Calculated properties

Crystal, Symmetry, Theory, Remark, Highest zone-center phonon [cm-1]
Al3NPAs, No. 156, DFT (r2SCAN), without LO-TO splitting, 694